Formula & Symmetry & Case & Method & Result \\
\hline
Bi₂Ba₂O₇ & R3̄m & - & r2SCAN+rVV10 & crystal density 7.40 g/cm^3; E_compound − E_competing phases 55 meV atom⁻¹; cohesive energy per atom 4.53 eV atom⁻¹; density of states at the Fermi energy 0.10 per eV per atom \\
Ta3NbN4 & P-6m2 & - & r²SCAN & crystal density 13.30 g/cm^3; E_compound − E_competing phases 20 meV atom⁻¹; cohesive energy per atom 7.52 eV atom⁻¹; density of states at the Fermi energy 0.03 per eV per atom \\
Al₂Ag₂Te₃Se & C2 & - & DD-RSH-CAM with spin-orbit coupling & theoretical energy gap 2.31 eV \\
copper(I) orthovanadate (Cu₃VO₄) & C222 & - & r2SCAN+U & net spin moment 0.00 Bohr magnetons per atom \\
MgSb₂S₄ & C2/m & (001) surface plane & r²SCAN & γ_surf 0.07 J/m² \\
Gd7TaV7O29(BO3) & Cm & (010) surface & r²SCAN & γ_surf 0.59 J/m² \\
Fe₁₂CN₂ & C2/c & (110) surface plane & r²SCAN & WF 3.98 eV \\
bismuth(III) telluride (Bi₂Te₃) & P6₃mc & - & r2SCAN+D4 & net spin moment 0.00 Bohr magnetons per atom \\